Simulation summary

| formula | space group | theory | result |
|---|---|---|---|
| Ge2Mg2Ni3 | #51 | r2SCAN meta-GGA | average Mg Bader charge 1.60 e; average Ni Bader charge -0.60 e; average Ge Bader charge -0.71 e |
| AsGe3La2Ni4 | #99 | r2SCAN meta-GGA | occupation n_4p per As atom 3.7; barycentre of the filled part of the As 4p band referenced to the Fermi energy -4.08 eV |
| ZrRuAu2 | P4/mmm | r2SCAN meta-GGA | plasma energy 2.60 eV; square root of the mean-square Fermi velocity 5.19 ×10⁵ m/s; resistivity–mean free path product (ρλ) 44.5 ×10⁻¹⁶ Ω m²; lowest plasma frequency ω_p 2.55 eV; largest principal plasma frequency 2.69 eV; resistivity scaling figure of merit ρλ for the best axis 43.2 ×10⁻¹⁶ Ω m² |
| C16H12FeO2Se | #2 | r2SCAN+rVV10 shifted to the HSE06 gap | refractive index extrapolated to infinite wavelength 1.91; electronic dielectric constant 3.64; real refractive index (589 nm) 1.99; long-wavelength birefringence 0.490; Δn at 589 nm 0.604; direct optical absorption onset E_onset at 1 μm⁻¹ 2.76 eV |
| IrSb2Ti4 | #140 | r2SCAN meta-GGA | occupation n_5p per Sb atom 3.8; barycentre of the filled part of the Sb 5p band referenced to the Fermi energy -3.18 eV |
| MgPt6Sb | #123 | r2SCAN meta-GGA | N(E_F) 0.51 per eV per atom |
| NiScSi3 | #65 | r2SCAN meta-GGA | bare conduction-electron plasma energy E_p 4.20 eV; lowest unscreened intraband plasma energy over electric-field directions 2.58 eV; lowest volume plasmon energy E_p 18.28 eV; solar-weighted absorptance of an optically thick sample 46 %; daylight transmission at 10 nm thickness 21 %; hyperbolic bandwidth 0.00 eV |
| DyMn12 | #119 | r2SCAN meta-GGA | N(E_F) 0.36 per eV per atom |